Computed values

CsCdHgGaSe4 in C2 was studied in r2SCAN (remark: doubtful: the cell and its end members may not have kept one structure), where its energy of mixing from CsHg2GaSe4 and CsCd2GaSe4 in the I222 structure equals 8.977 meV/atom. Within PBEsol, Au2YGe2 in #139 (pressurized to 3 GPa) is found to have a density of states within about 0.2 eV of the Fermi level of 0.243 states/eV per atom. PbK2SeSO8 in #160 was studied in r2SCAN (remark: doubtful), where its mean electron effective mass equals 0.95 electron masses. Within r2SCAN, VKBr6 in #12 is found to have a lowest optical phonon at the zone centre (negative if imaginary) of 24.96 cm⁻¹. Cu2Zr8InMg in #139 was studied in r²SCAN+SOC, where its volume equals 21.0 Å³ per atom. Within PET-OMat-S (machine-learned potential), Sn2AuCu2Ag in #107 ([110], [001] shear strain component = +3.6%) (remark: doubtful: the result may have an error that comes from the set-up or the analysis; without LO-TO splitting) is found to have a highest zone-center phonon frequency of 169 cm⁻¹. Within HSE06, Cd3ZnSeTe3 in Pmm2 is found to have a theoretical band gap of 1.53 eV. Within HSE06, Ag3NbSeTe3 in R3m is found to have a theoretical band gap of 0.59 eV.